## LuNi2Cu2Al [Cmmm]
DFT-r2SCAN results
net spin moment: 0.00 Bohr magnetons per atom

## orthorhombic Ag₂CdGeO₄ [Pmn2₁, #31]
DFT-r2SCAN results
net spin moment: 0.00 Bohr magnetons per atom

## cubic GdLu₃O₆ [Ia3̄, #206]
DFT-r2SCAN results
remark: the magnetic order is undecided
net spin moment: 0.70 Bohr magnetons per atom

## CsVO2 [I-42d]
r2SCAN+U results
net spin moment: 0.00 Bohr magnetons per atom

## tetragonal Cs₂O [P4₂/mnm, #136]
DFT-r2SCAN results
net spin moment: 0.00 Bohr magnetons per atom

## tetragonal TlLaMo₂O₈ [I4̄, #82]
DFT-r2SCAN results
net spin moment: 0.00 Bohr magnetons per atom

## tetragonal PtAu₂Al₆ [I4/mcm, #140]
DFT-r2SCAN results
net spin moment: 0.00 Bohr magnetons per atom

## cubic Mo₃Sb [Pm3̄n, #223]
r2SCAN+rVV10 results
net spin moment: 0.00 Bohr magnetons per atom

## monoclinic Sc₂Sn₃Te₆ [C2/m, #12]
r2SCAN+rVV10 results
net spin moment: 0.00 Bohr magnetons per atom

## tetragonal Ba₂Ti₃Nb₅O₁₂ [P4mm, #99]
DFT-r2SCAN results
net spin moment: 0.00 Bohr magnetons per atom

## LiMgBeBC2 [Pmma]
DFT-r2SCAN results
net spin moment: 0.00 Bohr magnetons per atom

## orthorhombic Ti₂Ag₅B₂ [Pmmn, #59]
DFT-r2SCAN results
net spin moment: 0.00 Bohr magnetons per atom

## monoclinic Bi₂MnTiO₆ [Pc, #7]
r2SCAN+U results
net spin moment: 0.00 Bohr magnetons per atom

## tetragonal Cu₃NiPd₂O₆ [I4₁22, #98]
DFT-r2SCAN results
net spin moment: 0.00 Bohr magnetons per atom

## monoclinic Ba₂C₃ [C2/m, #12]
r2SCAN+rVV10 results
net spin moment: 0.00 Bohr magnetons per atom

## hexagonal AgZn₃ [P6₃/mmc, #194]
DFT-r2SCAN results
net spin moment: 0.00 Bohr magnetons per atom

## monoclinic GeIr₂S₃ [P2₁, #4]
r2SCAN+rVV10 results
net spin moment: 0.00 Bohr magnetons per atom

## orthorhombic CsNbO₂F₂ [Amm2, #38]
DFT-r2SCAN results
net spin moment: 0.00 Bohr magnetons per atom

## LiYF4 [I41/a]
DFT-r2SCAN results
net spin moment: 0.00 Bohr magnetons per atom

## monoclinic Zr₂CN [C2/m, #12]
DFT-r2SCAN results
net spin moment: 0.00 Bohr magnetons per atom

## tetragonal NaLaMn₂As₂O [P4/nmm, #129]
DFT-r2SCAN results
net spin moment: 0.00 Bohr magnetons per atom

## CaAl2C2 [I4/mmm]
DFT-r2SCAN results
net spin moment: 0.00 Bohr magnetons per atom

## monoclinic TlBiO₂ [P2/c, #13]
rev-vdW-DF2 results
net spin moment: 0.00 Bohr magnetons per atom

## trigonal In₂Pb [P3̄m1, #164]
DFT-PBEsol results
net spin moment: 0.00 Bohr magnetons per atom

## orthorhombic TbNiSi₂ [Cmcm, #63]
DFT-r2SCAN results
remark: 4f moments left out
net spin moment: 0.00 Bohr magnetons per atom

## hexagonal Y₃Ga₅Si [P6̄2m, #189]
DFT-r2SCAN results
net spin moment: 0.00 Bohr magnetons per atom

## Sc2IrPt [Fm-3m]
DFT-r2SCAN results
net spin moment: 0.00 Bohr magnetons per atom

## tetragonal KCu₂Se₂ [I4/mmm, #139]
r2SCAN+rVV10 results
net spin moment: 0.00 Bohr magnetons per atom

## Cs11BaYZr5As12 [P1]
DFT-r2SCAN results
net spin moment: 0.00 Bohr magnetons per atom

## NaBi3Ge2As6O24 [P-3]
DFT-HSE06 results
net spin moment: 0.00 Bohr magnetons per atom

## triclinic BiMnGaO₅ [P1̄, #2]
r2SCAN+U results
remark: the magnetic order is undecided
net spin moment: 0.38 Bohr magnetons per atom

## orthorhombic Cs₂SnTe₃ [Pbca, #61]
r2SCAN+rVV10 results
net spin moment: 0.00 Bohr magnetons per atom